First-principles data

Crystal & Symmetry & Method & ΔE$_f$ [eV/atom] & measured \\
\hline
LiBa2CuAs2 & P-6m2 & r2SCAN+rVV10 & -1.02 & - \\
Bi4Si3O12 & I-43d & DFT (r2SCAN) & -2.18 & - \\
ULi$_4$O$_5$ & I4/m & DFT (r2SCAN) & -2.71 & formation enthalpy = -2639.4 kJ/mol (298.15 K, solution calorimetry) \\
Pd$_4$Lu$_3$Ca & Im$\bar{3}$m & DFT (PBEsol) & -0.83 & - \\
hexabromodisilane & R$\bar{3}$ & optB86b-vdW & -0.71 & - \\
ZrCuSi2 & P4/nmm & DFT (r2SCAN) & -0.54 & - \\
lead zirconate & R3c & DFT (PBEsol) & -2.53 & - \\
lanthanum nickel manganite & I4/m & r2SCAN+U & -2.84 & - \\
AuRh$_2$La$_2$ & Cmmm & DFT (r2SCAN) & -0.80 & - \\
TiSnTe & P4/nmm & r2SCAN+rVV10 & -0.49 & - \\
InPd$_2$Pr & P6$_3$/mmc & r2SCAN+rVV10 & -0.83 & - \\
Hg$_2$PbBr$_3$Cl$_3$ & R3 & r2SCAN+rVV10 & -0.84 & - \\
GaPd$_2$Li$_5$ & P$\bar{4}$m2 & DFT (PBEsol) & -0.40 & - \\
Zn$_2$Sr$_2$Br & P6$_3$/mmc & DFT (PBEsol) & -0.80 & - \\
ordered CuI$_{0.5}$Br$_{0.5}$ & Pnma & r2SCAN+D4 & -0.24 & - \\
ZnCuLiS$_2$ & P3m1 & DFT (r2SCAN) & -0.85 & - \\
Au$_2$K & Fd$\bar{3}$m & DFT (r2SCAN) & -0.33 & - \\
PZT 50/50 & R3 & r2SCAN+rVV10 & -2.67 & - \\
Y$_3$SeI$_2$ & R$\bar{3}$m & r2SCAN+rVV10 & -1.26 & - \\
BiIn$_3$Na & Cm & r2SCAN+rVV10 & -0.10 & - \\
Cd$_7$Sb$_2$ & R$\bar{3}$m & r2SCAN+rVV10 & 0.12 & - \\
SnAlRb & P4/nmm & DFT (r2SCAN) & -0.20 & - \\
Al$_3$ZnLi$_4$ & R3m & DFT (r2SCAN) & -0.23 & - \\
In$_6$ScTh & Fm$\bar{3}$m & r2SCAN+rVV10 & -0.40 & - \\